Calculated properties

Within HSE06, a neutral In-on-La antisite (10-fold site) in La3In4Ge (I4/mcm) (32-atom cell) is found to have a density of states N(E) averaged over approximately E_F ± 0.4 eV of 0.489 states/eV per atom.
The (101) surface of LiYF₄ (lithium yttrium tetrafluoride) (I4₁/a) (9.3 Å film) was studied in PBEsol (remark: doubtful: the cell's symmetry or starting geometry may have kept it from a lower structure), where its surface energy per unit area equals 1.0 J m-2.
MnCuSrSe₃ (P2₁/m) was studied in HSE06 (remark: doubtful: it includes the strain energy of another functional's geometry), where its ΔE_f equals -1.1 eV per atom.
Substitutional cadmium on the copper site (site 2 of 3) in Cu₄Ni₃Co (P4mm) (1 in 16) was studied in vdW-DF-cx, where its density of states N(E) averaged over approximately E_F ± 0.4 eV equals 0.892 states/eV per atom, its spin polarization around the Fermi energy equals -54.87 %, its net magnetic moment of the simulation cell (spin only) equals 12.44 μ_B and its largest local magnetic moment (spin contribution) equals 1.590 μ_B.
Sn₃Pd₂RuMg₃ (P6̄2m) was studied in HSE06, where its density of states N(E) averaged over approximately E_F ± 0.4 eV equals 0.334 states/eV per atom.
The (110) surface of Zr2Ta2Rh (I4/mmm) (9.4 Å film) was studied in PBEsol, where its computed E_g equals 0.0 eV.
Substitutional europium on the barium site (site 2 of 3) in GaBa₅ (P4/mmm) (1 in 20) was studied in PBEsol, where its a-axis lattice constant equals 4.108 Å, its unit cell dimension c equals 16.96 Å, its average distance from the dopant site to its 5 nearest neighbors equals 3.281 Å and its per-atom volume change ΔV/V_0 equals -2.069 %.
TiZrAs (I4/mmm) was studied in r2SCAN, where its density of states N(E) averaged over approximately E_F ± 0.2 eV equals 0.495 states/eV per atom.
BiAuBaSe₃ (P2₁/m) was studied in TASK, where its computed E_g equals 1.4 eV.
Within BLYP, substitutional selenium on the iodine site (site 1 of 2) in CsCrI₃ (caesium chromium triiodide) (Pbcn) (1 in 24) is found to have a net magnetic moment of the simulation cell (spin only) of 31 μ_B and a largest local magnetic moment (spin contribution) of 3.672 μ_B.
Ba substituting for Sr in Sr2ScPd7P3 (I-4m2) (1 in 4) was studied in r2SCAN+SOC, where its density of states N(E) averaged over approximately E_F ± 0.4 eV equals 0.410 states/eV per atom.
N substituting for O in MgLa2NbO6 (R-3) (1 in 18) was studied in SevenNet-0 (machine-learned potential), where its energy of substitution equals 2.1 eV.
Within SevenNet-0 (machine-learned potential), substitutional bromine on the fluorine site in a sheet of CuF₃ (copper trifluoride) (1 in 24) is found to have an energy of substitution of 1.1 eV.
baddeleyite-type titanium(IV) oxide (P2₁/c) was studied in PBEsol, where its a-axis lattice constant equals 4.780 Å, its b-axis length equals 4.861 Å and its unit cell dimension c equals 5.002 Å.
Substitutional hafnium on the zirconium site (next to 6 Au and 4 Pt) in Au₃PtZr₂ (P4mm) (1 in 8) was studied in WC (remark: doubtful: it includes the strain energy of another functional's geometry), where its energy of substitution equals 0.0 eV.
Within PBEsol, AuLa₂Ge (P4/mmm) is found to have a min. optical phonon freq. at Γ (imag. as negative) of 56.31 1/cm.
A (101̄0)-oriented film of InScTe₂ (about 11 Å thick (on the ordered crystal's own axes), with Ag for the outermost In) was studied in r2SCAN, where its work function φ equals 3.9 eV.
Within SevenNet-0 (machine-learned potential), Zn₄Pt₄Sr₃ (I4̄3m) is found to have a Hill-averaged shear modulus G_H of 15.13 GPa, a Young's modulus E in the Hill approximation of 42.46 GPa, a single-crystal elastic constant C11 of 104.6 GPa, a single-crystal elastic constant C12 of 57.54 GPa, a single-crystal elastic constant C44 of 11.17 GPa and a polycrystalline Poisson's ratio ν (Hill average) of 0.403.
Within HSE06, substitutional tellurium on the magnesium site in spinel magnesium orthogermanate (1 in 16) is found to have an energy of substitution of 9.7 eV.
Within r2SCAN, BiAuSr(112̄0) (P6̄m2) (7.2 Å film) is found to have an average nearest-neighbor distance ⟨d_NN⟩ of 2.948 Å, a film thickness (nucleus to nucleus) of 5.377 Å and a minimum distance between any two atoms of 2.732 Å.
Within PBEsol, Al₅In(110) (P4/mmm) (8.3 Å film) (remark: doubtful) is found to have a density of states N(E) averaged over approximately E_F ± 0.2 eV of 0.409 states/eV per atom.
Within HSE12, LaCaPTe(112̄0) (R3m) (10.8 Å film) is found to have a CBM depth below vacuum of 2.8 eV.
Within HSE06, ordered Ga₀.₅Al₀.₅P₀.₂₅As₀.₇₅ (Fmm2) is found to have a computed maximum gap around the Fermi energy of 1.999 eV and a computed occupied-unoccupied gap of 1.999 eV.
ordered HfSnS₁.₅Se₂.₅ (P3m1) was studied in r2SCAN+D3(BJ), where its a-axis lattice constant equals 3.732 Å and its unit cell dimension c equals 24.42 Å.